formula & space group & case & theory & remark & total spin moment ms of the cell [Bohr magnetons] \\
\hline
ZrSn4S10 & P-3m1 & neutral Sn self-interstitial, periodic cell with 45 atoms & PBE+D3(BJ) & doubtful & 0.005 \\